First-principles data

At the DFT (r2SCAN) level, Sr₂PtZn₄Ga₃ (P-4m2) shows a mean Bader basin volume (Sr) of 18.8 Å³, a mean Bader basin volume (Pt) of 25.9 Å³, a mean Bader basin volume (Zn) of 17.9 Å³ and a mean Bader basin volume (Ga) of 21.5 Å³. According to DFT (r2SCAN), La2Pd2Zn (P4/mbm) has an interband ε2 (3 eV) of 10 and an interband ε2 (5 eV) of 7.0. According to DFT (r2SCAN), CuRhIrS₄ (Imma) has an interband ε2 (3 eV) of 10 and an interband ε2 (5 eV) of 5.8. According to DFT (r2SCAN), Y4Pd12Al (Im-3m) (remark: metallic, and in good metals electrons carry most of the heat) has a bulk over shear modulus of 3.06, a longitudinal sound speed of 4.60 km/s, a transverse sound speed of 2.19 km/s, a mean sound speed of 2.47 km/s, a Debye temperature of 284 K and a minimum lattice thermal conductivity of 0.75 W/(m K). At the DFT (r2SCAN) level, La₂Pt₄GaAl₃ (P-4m2) (remark: elastically unstable) shows a density of 10.3 g/cm³. At the DFT (r2SCAN) level, Ca₂LaAg₂Al₇ (R-3m) shows an energy of formation of -0.39 eV/atom. At the r²SCAN shifted to the HSE06 gap level, Sr₄O(SeO₃)Se₂ (Pm) shows a refractive index at long wavelengths of 2.07, an electronic permittivity of 4.28, a refractive index at 589 nm of 2.16, a birefringence at long wavelengths of 0.084, a birefringence at 589 nm of 0.104 and a Abbe number of 16. According to r²SCAN+SOC, BaMg₂V₂O₈ (R-3) has a valence spin splitting of 0.00 meV, a valence spin splitting coefficient α of 0.00 eV Å, a conduction spin splitting of 0.00 meV and a conduction spin splitting coefficient α of 0.00 eV Å. According to DFT (r2SCAN), the 151Eu nuclear gamma resonance (NGR) spectrum of Eu₂UF₈ (I4/mmm) has an isomer shift against EuF3 (Eu) of -10.6 mm/s, a quadrupole coupling (Eu) of 6.19 mm/s, a field gradient Vzz (Eu) of 4.92 ×10²¹ V/m² and a field gradient's asymmetry (Eu) of 0.00. At the r²SCAN+rVV10 level, Li₂SmHoTe₄ (P2/m) shows a volume of 28.7 Å³/atom. According to r²SCAN+rVV10, Tl8Se3Br2 (C2/m) has a volume of 33.5 Å³/atom. At the r²SCAN+rVV10 shifted to the HSE06 gap level, C13H17ClN2O3S (P-1) shows an onset of direct absorption at 1 per μm of 3.16 eV, a calculated onset above band gap of 0.05 eV, an onset of direct absorption at 10 per μm of 3.30 eV, a direct absorption at 589 nm of 0.00 per μm and an efficiency of an ideal solar cell 0.5 μm thick by direct absorption of 2.4 %.